When Cd₃BeTe₄ (space group I4̄2m) is calculated with TASK, the calculated direct–fundamental bandgap difference (TASK) is 0.00 eV.

We ran TASK on MgHg4Te5 (space group I-4m2) and found that its calculated direct–fundamental bandgap difference (TASK) is 0.00 eV.

We ran TASK on ZnInPSe (space group R3m) and found that its calculated direct–fundamental bandgap difference (TASK) is 0.00 eV.

We ran TASK on NaNbO₃ (sodium niobate) (space group Pnma) and found that its calculated direct–fundamental bandgap difference (TASK) is 0.02 eV.

When GaTe (gallium telluride) (space group R3m) is calculated with TASK, the calculated direct–fundamental bandgap difference (TASK) is 0.52 eV.

We ran TASK on GaAl2N3 (space group Cm) and found that its calculated direct–fundamental bandgap difference (TASK) is 0.00 eV.

When NaAs (space group P2₁/c) is calculated with TASK, the calculated direct–fundamental bandgap difference (TASK) is 0.03 eV.

When LaAs₂ (lanthanum diarsenide) (space group P2₁/c) is calculated with TASK, the calculated direct–fundamental bandgap difference (TASK) is 0.62 eV.